r2SCAN with half a core hole run on amorphous indium gallium zinc oxide with an atomic ratio of In:Ga:Zn = 2:1:3, O atom (neighbours Ga at 1.86 Å (which has 4 O), Zn at 1.99 Å (4 O), Zn at 2.09 Å (4 O), In at 2.18 Å (6 O)), defect-free, quenched sample 7, 1 eV broadening, energy scale calibrated to ZnO's measured peak (remark: such values missed their lab check; a learned potential made the glass) finished: O K-edge XANES onset energy at σ = 0.25 Mb = 532.68 eV, normalized first moment of the O K-edge XAS spectrum over 528–548 eV = 538.58 eV, E_peak (O K-edge XAS, peak 1 of 2) = 536.0 eV, O K-edge absorption peak energy (2nd of 2 peaks) = 537.8 eV
r2SCAN with half a core hole run on InGaZnO₄ (amorphous, quench rate = 3 K/ps), O atom (neighbours Ga at 1.90 Å (which has 4 O), Ga at 1.92 Å (4 O), Zn at 1.98 Å (4 O), In at 2.39 Å (6 O)), defect-free, quenched sample 8, 1 eV broadening, energy scale calibrated to ZnO's measured peak (remark: such values missed their lab check; a learned potential made the glass) finished: O K-edge XANES onset energy at σ = 0.25 Mb = 533.17 eV, normalized first moment of the O K-edge XAS spectrum over 528–548 eV = 538.95 eV, E_peak (O K-edge XAS, peak 1 of 3) = 535.0 eV, O K-edge absorption peak energy (2nd of 3 peaks) = 536.6 eV, energy position of peak 3 of 3 in the O K-edge absorption spectrum = 538.6 eV
r2SCAN with half a core hole run on amorphous indium gallium zinc oxide with an atomic ratio of In:Ga:Zn = 2:2:1, O atom (of a hydroxyl; neighbours Ga at 1.88 Å (which has 4 O), Ga at 1.96 Å (4 O); H at 0.991 Å; 0.99 Å from the defect) at interstitial H (charge +1; as a hydroxyl; nearest metals Ga at 2.4 Å, Ga at 2.4 Å, In at 2.9 Å, In at 3.1 Å and Ga at 3.1 Å), 1 eV broadening, energy scale calibrated to ZnO's measured peak (remark: such values missed their lab check; a learned potential made the glass) finished: O K-edge XANES onset energy at σ = 0.25 Mb = 534.45 eV, normalized first moment of the O K-edge XAS spectrum over 528–548 eV = 540.59 eV, E_peak (O K-edge XAS, peak 1 of 2) = 535.7 eV, O K-edge absorption peak energy (2nd of 2 peaks) = 540.2 eV
LAK with a full core hole on r2SCAN geometries run on a-Ga-Zn-O (cation ratio Ga:Zn = 5:1), O atom (neighbours Ga at 1.89 Å (which has 4 O), Ga at 1.90 Å (4 O), Ga at 1.96 Å (4 O)), defect-free, quenched sample 4, 1 eV broadening, energy scale calibrated to ZnO's measured peak (remark: such values missed their lab check; a learned potential made the glass) finished: O K-edge XANES onset energy at σ = 0.25 Mb = 532.88 eV, normalized first moment of the O K-edge XAS spectrum over 528–548 eV = 538.58 eV, E_peak (O K-edge XAS, peak 1 of 2) = 534.3 eV, O K-edge absorption peak energy (2nd of 2 peaks) = 539.8 eV
r2SCAN with half a core hole run on a-In-Zn-O (cation ratio In:Zn = 1:1), O atom (neighbours Zn at 2.02 Å (which has 5 O), In at 2.17 Å (5 O), In at 2.18 Å (5 O), Zn at 2.29 Å (4 O); 2.66 Å from the defect) at an O vacancy (charge 0; the missing O was bonded to 2 In and 2 Zn; nearest metals In at 1.7 Å, In at 2.0 Å, Zn at 2.1 Å, Zn at 2.5 Å and In at 3.6 Å), 1 eV broadening, energy scale calibrated to ZnO's measured peak (remark: such values missed their lab check; a learned potential made the glass) finished: O K-edge XANES onset energy at σ = 0.25 Mb = 530.85 eV, normalized first moment of the O K-edge XAS spectrum over 528–548 eV = 538.11 eV, E_peak (O K-edge XAS, peak 1 of 3) = 532.4 eV, O K-edge absorption peak energy (2nd of 3 peaks) = 537.4 eV, energy position of peak 3 of 3 in the O K-edge absorption spectrum = 540.6 eV
r2SCAN with half a core hole run on amorphous indium gallium zinc oxide with an atomic ratio of In:Ga:Zn = 3:1:1, O atom (neighbours Ga at 1.82 Å (which has 4 O), Ga at 1.89 Å (5 O), In at 2.25 Å (6 O)), defect-free, quenched sample 7, 1 eV broadening, energy scale calibrated to ZnO's measured peak (remark: such values missed their lab check; a learned potential made the glass) finished: O K-edge XANES onset energy at σ = 0.25 Mb = 532.14 eV, normalized first moment of the O K-edge XAS spectrum over 528–548 eV = 538.96 eV, E_peak (O K-edge XAS, peak 1 of 3) = 534.4 eV, O K-edge absorption peak energy (2nd of 3 peaks) = 537.9 eV, energy position of peak 3 of 3 in the O K-edge absorption spectrum = 540.2 eV
r2SCAN with half a core hole run on amorphous In-Ga oxide (In:Ga = 2:1), O atom (neighbours Ga at 1.86 Å (which has 4 O), In at 2.10 Å (5 O), In at 2.14 Å (6 O)), defect-free, quenched sample 8, 1 eV broadening, energy scale calibrated to ZnO's measured peak (remark: such values missed their lab check; a learned potential made the glass) finished: O K-edge XANES onset energy at σ = 0.25 Mb = 531.91 eV, normalized first moment of the O K-edge XAS spectrum over 528–548 eV = 538.63 eV, E_peak (O K-edge XAS, peak 1 of 3) = 534.2 eV, O K-edge absorption peak energy (2nd of 3 peaks) = 539.1 eV, energy position of peak 3 of 3 in the O K-edge absorption spectrum = 545.9 eV
r2SCAN with a full core hole run on a-Ga-Zn-O (cation ratio Ga:Zn = 1:5), O atom (neighbours Zn at 1.94 Å (which has 4 O), Zn at 1.97 Å (5 O), Zn at 1.99 Å (4 O), Zn at 2.06 Å (4 O)), defect-free, quenched sample 6, 1 eV broadening, energy scale calibrated to ZnO's measured peak (remark: such values missed their lab check; a learned potential made the glass) finished: O K-edge XANES onset energy at σ = 0.25 Mb = 532.38 eV, normalized first moment of the O K-edge XAS spectrum over 528–548 eV = 538.45 eV, E_peak (O K-edge XAS, peak 1 of 4) = 535.1 eV, O K-edge absorption peak energy (2nd of 4 peaks) = 538.2 eV, energy position of peak 3 of 4 in the O K-edge absorption spectrum = 540.5 eV, photon energy of the 4th of 4 absorption maxima at the oxygen K edge = 546.3 eV
LAK with a full core hole on r2SCAN geometries run on amorphous indium gallium zinc oxide with an atomic ratio of In:Ga:Zn = 1:1:2, O atom (neighbours Zn at 1.86 Å (which has 4 O), Zn at 1.99 Å (4 O), Zn at 2.01 Å (4 O), Zn at 2.18 Å (5 O)), defect-free, quenched sample 6, 1 eV broadening, energy scale calibrated to ZnO's measured peak (remark: such values missed their lab check; a learned potential made the glass) finished: O K-edge XANES onset energy at σ = 0.25 Mb = 531.81 eV, normalized first moment of the O K-edge XAS spectrum over 528–548 eV = 538.68 eV, E_peak (O K-edge XAS, peak 1 of 3) = 534.1 eV, O K-edge absorption peak energy (2nd of 3 peaks) = 540.3 eV, energy position of peak 3 of 3 in the O K-edge absorption spectrum = 545.6 eV
r2SCAN with half a core hole run on a-Ga-Zn-O (cation ratio Ga:Zn = 1:2), random O atom, defect-free (remark: such values missed their lab check; a learned potential made the glass) finished: average O K-edge XAS onset for the 11 atoms with 1 Ga and 2 Zn nearest neighbors (σ_abs = 0.25 Mb, 1 eV broadening, calibrated against the measured peak of ZnO) = 532.20 eV, average O K-edge XAS onset for the 18 atoms with 1 Ga and 3 Zn nearest neighbors (σ_abs = 0.25 Mb, 1 eV broadening, calibrated against the measured peak of ZnO) = 532.51 eV, photon energy at which the O K-edge absorption cross-section rises to 0.25 Mb (mean of the 6 sites where the absorber is bonded to 4 Zn, 1 eV broadening, calibrated on the experimental ZnO peak) = 532.02 eV, E_centroid (O K-edge XAS, 528–548 eV, 1 eV broadening, calibrated to expt. ZnO peak, avg. of 56 sites) = 539.03 eV, O K-edge absorption centroid (528–548 eV, 1 eV broadening, calibrated to the measured ZnO peak, minimum over 56 sites) = 538.59 eV, O K-edge absorption centroid (528–548 eV, 1 eV broadening, calibrated to the measured ZnO peak, maximum over 56 sites) = 539.52 eV
r2SCAN with half a core hole run on a-In-Ga-O (cation ratio In:Ga = 1:1), O atom (neighbours Ga at 1.81 Å (which has 4 O), In at 2.07 Å (6 O), In at 2.17 Å (5 O)), defect-free, quenched sample 5, 1 eV broadening, energy scale calibrated to ZnO's measured peak (remark: such values missed their lab check; a learned potential made the glass) finished: O K-edge XANES onset energy at σ = 0.25 Mb = 531.87 eV, normalized first moment of the O K-edge XAS spectrum over 528–548 eV = 538.89 eV, E_peak (O K-edge XAS, peak 1 of 3) = 535.5 eV, O K-edge absorption peak energy (2nd of 3 peaks) = 538.6 eV, energy position of peak 3 of 3 in the O K-edge absorption spectrum = 541.8 eV
r2SCAN with half a core hole run on amorphous indium gallium zinc oxide with an atomic ratio of In:Ga:Zn = 1:4:1, O atom (neighbours Ga at 1.86 Å (which has 4 O), Ga at 1.88 Å (4 O), Ga at 1.89 Å (5 O)), defect-free, quenched sample 4, 1 eV broadening, energy scale calibrated to ZnO's measured peak (remark: such values missed their lab check; a learned potential made the glass) finished: O K-edge XANES onset energy at σ = 0.25 Mb = 533.05 eV, normalized first moment of the O K-edge XAS spectrum over 528–548 eV = 539.30 eV, O K-edge XAS peak position (only peak) = 538.5 eV